{"formula": "orthorhombic AgMo₃", "sg": "Cmmm, No. 65", "xc": "PBE", "remark": "without LO-TO splitting", "highest Γ-point phonon frequency [cm^-1]": 243}
{"formula": "ZrNbCN", "sg": "P4mm", "case": "+3% uniaxial strain along [001], other dimensions held", "xc": "revPBE", "density of states within about 0.4 eV of the Fermi energy [states/eV per atom]": 0.394}